Cr2MnO8Ta (100) surface (Cmmm), 9.5 Å thick film / HSE06 (remark: not the ground state) / maximum site-projected spin moment 3.521 μB
AlCo4Ga3Hg4Rh4 (P-43m) / MACE-MPA-0 (machine-learned potential) / polycrystalline shear modulus in the Voigt-Reuss-Hill approximation 28.64 GPa / Hill-averaged Young's modulus 81.18 GPa / highest Gamma-point phonon wavenumber of the calculated cell 232.2 cm^-1 / RhCoHgAl–RhCoHgGa mixing energy (F-43m endmembers as reference) 0.701 meV per atom / ν_VRH 0.417 / longitudinal sound speed in the polycrystalline material 4.171 km/s
BiCa5Ir2 (Fmmm) / N12 / N(E) within ~0.4 eV of EF 0.468 states/eV per atom
CdCu2MgO4 (Cmmm) / SOGGA / atomic volume 10 Å^3/atom
GaRhSr (P4/nmm) / LDA (remark: doubtful: it includes the strain energy of another functional's geometry) / E_form -0.7 eV/atom
Na2MoO4 (Fddd) / r2SCAN / unit-cell edge length a 6.388 Å / unit-cell edge length b 10.33 Å / unit-cell parameter c 12.66 Å
B2GeTa5 (I4/mcm), aluminum replacing boron (AlB), dopant: Al, 25% / MN12-L / N(E) within ~0.4 eV of EF 0.361 states/eV per atom
AgBaCuSb2 (P4/nmm), neutral antimony vacancy (VSb) (5-fold site), 30-atom simulation cell / GAM / N(E) within ~0.4 eV of EF 0.365 states/eV per atom
V18Cu2NiP3 (P3) / r2SCAN+rVV10 / N(E) within ~0.4 eV of EF 1.050 states/eV per atom
GaGe2MgSr (I-4m2) / r2SCAN-L / N(E) within ~0.2 eV of EF 0.325 states/eV per atom
BaBiLi (11-20) surface (P63/mmc), 12.4 Å thick film / HSE06 / EA 2.7 eV
PtPdAgAl (P4mm), neutral Pt-on-Al antisite, 32-atom cell / PBEsol / N(E) within ~0.4 eV of EF 0.295 states/eV per atom
Hf6AlAs2 (P-62m), (10-10) surface, 18.8 Å film / PBEsol / N(E) within ~0.2 eV of EF 0.688 states/eV per atom
AuCl3Fr (I4/mmm), zinc replacing gold (ZnAu) (4-fold site), 1 out of 8 / r2SCAN / unit-cell edge length a 7.528 Å / unit-cell parameter c 10.91 Å / ⟨dNN⟩ (dopant site, 4-fold coordination) 2.339 Å / lattice volume change on a per-atom basis -2.443 %
Ba2F6Mg (I4/mmm) / PBEsol / lowest optical phonon frequency at Γ (imaginary shown as negative) 74.77 cm^-1
half-Heusler GeIrNb (F-43m) / MN12-SX / theoretical maximum bandgap in the neighbourhood of the Fermi energy 1.540 eV / theoretical energy separation between the highest filled and lowest empty states 1.540 eV
InGaF6 (R-3), (11-20) surface, 7.8 Å film / HSE06 / ionisation energy 11.4 eV
As2Be2LiNa (11-20) surface (P-3m1), 5.7 Å thick film / LDA / ionisation energy 4.8 eV
Al2C (P63/mmc), mercury replacing aluminum (HgAl), 1 out of 36 / optB88-vdW / N(E) within ~0.4 eV of EF 0.084 states/eV per atom
Sr2PtPd3Si4 (C222), Ni substituting for Pd (4-fold site), 1 in 9 / GAM (remark: doubtful: it includes the strain energy of another functional's geometry) / energy of substitution 0.4 eV
GaN6Sc4Y (P2/m), carbon replacing nitrogen (CN) (site 4 of 4), 1 out of 12 / PBEsol / energy of substitution 4.1 eV
BaTiO3 (barium titanate) (C2/c), (001) surface, 11.9 Å thick film / HSE06 / theoretical band gap 5.3 eV [lab value: bulk BaTiO3 (tetragonal, P4mm): band gap = 3.3 eV]
Al3Ta4 (P6/mmm), hafnium replacing tantalum (HfTa) (8-fold site), 1 out of 16 / mBEEF / N(E) within ~0.4 eV of EF 0.724 states/eV per atom
WMoGeSi3 (Cmcm), (010) surface, 11.9 Å film / GAM / work function Φ 4.3 eV
CsLiPbSe2, (001) film, about 10 Å thick, orientation given in the ordered crystal's axes, with thallium in place of the outermost cesium / HSE12 / theoretical direct band gap 1.882 eV
Ga2STe, silicon replacing gallium (SiGa) (next to 1 Ga, 1 S and 2 Te) in a sheet, 1 out of 16 / r2SCAN (remark: doubtful) / energy of substitution 1.6 eV
LaRh2 (P63/mmc) / HSE06 (remark: doubtful: it includes the strain energy of another functional's geometry) / E_form -0.8 eV/atom
As2BaGeSr (P21) / HSE06 / photon energy at which the absorption coefficient reaches 10 μm⁻¹ 1.599 eV / optical reflectivity at a wavelength of 589 nm 34.52 % / real part of the complex refractive index at 589 nm 3.582 / k at 589 nm 0.943 / real part of the complex refractive index at 193 nm 1.546 / k at 193 nm 1.988
Ge3La4 (I-43d), neutral interstitial germanium (Ge_i), 28-atom simulation cell / PBEsol / N(E) within ~0.4 eV of EF 0.626 states/eV per atom
AuSbSn (001) surface (P213), 13.3 Å thick film / PBEsol (remark: doubtful) / N(E) within ~0.2 eV of EF 0.347 states/eV per atom
SrIr2Si2 (I4/mmm), neutral Ir-on-Si antisite, 45-atom cell / HSE06 / N(E) within ~0.4 eV of EF 0.285 states/eV per atom
TiCo3Al2 (Cmmm), (010) surface, 6.1 Å film / r2SCAN / average nearest-neighbour interatomic distance 2.437 Å / height difference between the highest and lowest nuclei in the film 4.224 Å / minimum atomic pair distance r_min 2.383 Å